- lautite (CuAsS) [Pnma, #62], +1% biaxial (010) strain at constant perpendicular cell length: DFT-r2SCAN average nearest-neighbour interatomic distance 2.282 Å, minimum distance from S to its nearest neighbors 2.278 Å, first-shell S bond distance (max.) 2.306 Å
- Hf2S2SeTe [P3m1], on the lattice of Mo2S2SeTe: rev-vdW-DF2 average nearest-neighbour interatomic distance 2.574 Å, mean distance d_avg of the 6 nearest atoms from the Hf site 2.629 Å
- SiC [F-43m, #216], using the GeC cell parameters: DFT-PBE average nearest-neighbour interatomic distance 1.994 Å, mean distance d_avg of the 4 nearest atoms from the Si site 1.994 Å
- TiTaC2 [R-3m, #166], using the TiVC2 cell parameters: DFT-PBEsol average nearest-neighbour interatomic distance 2.093 Å, mean distance d_avg of the 6 nearest atoms from the Ta site 2.129 Å
- RbS4I [F-43m, #216]: DFT-PBE (remark: doubtful) average nearest-neighbour interatomic distance 2.717 Å, average first-shell bond length around the S site 2.463 Å
- ScInGa2O6 [Cm, #8], +2% biaxial (001) strain at constant perpendicular cell length: DFT-PBE average nearest-neighbour interatomic distance 1.971 Å, minimum distance from O to its nearest neighbors 1.922 Å, first-shell O bond distance (max.) 2.288 Å
- orthorhombic La2Ti2O7 [Cmc2_1, #36], strained +3% in shear between [001] and [100]: DFT-PBE average nearest-neighbour interatomic distance 1.976 Å, minimum distance from O to its nearest neighbors 1.777 Å, first-shell O bond distance (max.) 2.025 Å
- CaCdZnO3 [P3m1, #156], -4.5% biaxial (0001) strain at constant perpendicular cell length: DFT-PBEsol average nearest-neighbour interatomic distance 2.025 Å, minimum distance from Ca to its nearest neighbors 2.103 Å, first-shell Ca bond distance (max.) 2.183 Å
- B6N5P [Cm], +1.6% biaxial strain in the (001) plane, other dimensions held: rev-vdW-DF2 average nearest-neighbour interatomic distance 1.494 Å, minimum distance from B to its nearest neighbors 1.424 Å, first-shell B bond distance (max.) 1.503 Å
- ZrSi2O6 [C222, #21], -4.5% biaxial (100) strain at constant perpendicular cell length: DFT-PBEsol average nearest-neighbour interatomic distance 1.635 Å, minimum distance from Si to its nearest neighbors 1.592 Å, first-shell Si bond distance (max.) 1.604 Å
- Sn3SiGe2 [Imm2, #44], +2% biaxial (001) strain at constant perpendicular cell length: DFT-PBEsol average nearest-neighbour interatomic distance 2.622 Å, minimum distance from Si to its nearest neighbors 2.532 Å, first-shell Si bond distance (max.) 2.637 Å
- WSiC2 [P3m1, #156], strained +4.5% in shear between [11-20] and [1-100]: DFT-PBEsol average nearest-neighbour interatomic distance 1.915 Å, minimum distance from W to its nearest neighbors 1.976 Å, first-shell W bond distance (max.) 2.097 Å
- Mn2Fe2CoNi3 [P4mm, #99], +3% biaxial (001) strain at constant perpendicular cell length: DFT-PBEsol average nearest-neighbour interatomic distance 2.478 Å, minimum distance from Fe to its nearest neighbors 2.506 Å, first-shell Fe bond distance (max.) 2.530 Å
- La2FeAlO6 [R-3, #148], +1% biaxial (0001) strain at constant perpendicular cell length: DFT-PBEsol average nearest-neighbour interatomic distance 2.020 Å, minimum distance from La to its nearest neighbors 2.469 Å, first-shell La bond distance (max.) 2.469 Å
- ordered Ga0.6Al0.4Sb [R3m, #160], +4.5% biaxial (0001) strain at constant perpendicular cell length: DFT-PBE average nearest-neighbour interatomic distance 2.732 Å, minimum distance from Al to its nearest neighbors 2.730 Å, first-shell Al bond distance (max.) 2.789 Å
- cubic perovskite CsCdF3 [Pm-3m, #221], +2% biaxial (001) strain at constant perpendicular cell length: DFT-PBEsol average nearest-neighbour interatomic distance 2.437 Å, minimum distance from Cs to its nearest neighbors 3.183 Å, first-shell Cs bond distance (max.) 3.215 Å
- Sc2GaAlO6 [Cm, #8], +3.6% biaxial (100) strain at constant perpendicular cell length: DFT-PBEsol average nearest-neighbour interatomic distance 1.924 Å, minimum distance from O to its nearest neighbors 1.792 Å, first-shell O bond distance (max.) 2.237 Å
- ordered Ge0.5Si0.5O2 [P2_1, #4]: DFT-PBE (remark: doubtful) average nearest-neighbour interatomic distance 1.673 Å
- BaTiO3 [Pm-3m, #221], using the SrTiO3 cell parameters: DFT-PBEsol average nearest-neighbour interatomic distance 2.109 Å, mean distance d_avg of the 12 nearest atoms from the Ba site 2.755 Å
- In2Ga2AsSb3 [R3m, #160], using the In2Ga2PSb3 cell parameters: DFT-PBEsol average nearest-neighbour interatomic distance 2.613 Å, mean distance d_avg of the 4 nearest atoms from the As site 2.593 Å
- ordered InAs0.625Sb0.375 [Pm, #6], using the In8P5Sb3 cell parameters: DFT-PBE average nearest-neighbour interatomic distance 2.656 Å, mean distance d_avg of the 4 nearest atoms from the As site 2.649 Å
- HfTiNb2C2N2 [P3m1], +2% uniaxial strain along [11-20], other dimensions held: DFT-r2SCAN average nearest-neighbour interatomic distance 2.199 Å, minimum distance from Hf to its nearest neighbors 2.233 Å, first-shell Hf bond distance (max.) 2.296 Å
- ZnSeO4 [Pnma], on the lattice of ZnSO4: DFT-PBE average nearest-neighbour interatomic distance 1.719 Å, mean distance d_avg of the 4 nearest atoms from the Se site 1.669 Å
- WTi2VO8 [Pmmm, #47], using the WNb2VO8 cell parameters: DFT-PBE average nearest-neighbour interatomic distance 1.990 Å, mean distance d_avg of the 6 nearest atoms from the Ti site 2.030 Å
- Ga7BP8 [Pm, #6], using the Ga7BAs8 cell parameters: DFT-r2SCAN average nearest-neighbour interatomic distance 2.324 Å, average first-shell bond length around the P site 2.363 Å
- ordered Ga1.5Al0.5O3 [R3, #146], +1.6% biaxial (0001) strain at constant perpendicular cell length: DFT-r2SCAN average nearest-neighbour interatomic distance 1.925 Å, minimum distance from Ga to its nearest neighbors 1.938 Å, first-shell Ga bond distance (max.) 2.112 Å
- PbZnSeTe [R3m], on the lattice of PbSnSeTe: DFT-PBE average nearest-neighbour interatomic distance 2.808 Å, mean distance d_avg of the 6 nearest atoms from the Zn site 3.121 Å
- BaGeAs2 [P3m1], on the lattice of PbGeAs2: PBE+D3(BJ) average nearest-neighbour interatomic distance 2.564 Å, mean distance d_avg of the 3 nearest atoms from the Ba site 3.028 Å
- ordered MnSe0.5Te0.5 [P-4m2, #115], using the Cd2SeTe cell parameters: DFT-PBEsol average nearest-neighbour interatomic distance 2.690 Å, mean distance d_avg of the 4 nearest atoms from the Mn site 2.729 Å
- GeSb2Te4, 2D form, biaxially strained in plane by +0.75%: DFT-PBEsol average nearest-neighbour interatomic distance 2.958 Å, out-of-plane distance between the outermost atoms 10.86 Å, minimum distance from Ge to its nearest neighbors 2.807 Å, first-shell Ge bond distance (max.) 2.807 Å
- ordered AlSe0.5S0.5, 2D form: DFT-PBEsol average nearest-neighbour interatomic distance 2.383 Å, out-of-plane distance between the outermost atoms 4.841 Å, unit-cell parameter a 3.632 Å, mean distance d_avg of the 4 nearest atoms from the Al site 2.433 Å
- ordered Ga0.5In0.5As [P-4m2, #115], using the GaInP2 cell parameters: DFT-PBEsol average nearest-neighbour interatomic distance 2.416 Å, mean distance d_avg of the 4 nearest atoms from the As site 2.452 Å